First-principles data

Formula & System & Method & S–Sn nearest-neighbour bond length for charge 0 [Å] & S dopant offset from the lattice site at q = 0 [Å] \\
\hline
tetragonal tin monoxide & sulfur dopant on an oxygen site & r2SCAN+rVV10 & 2.48 & 0.44 \\